Calculated properties

HfFe4Al (F-43m), neutral Hf vacancy, 24-atom cell, from the pure elements / SevenNet-l3i5 (machine-learned potential) / formation energy E_f 3.25 eV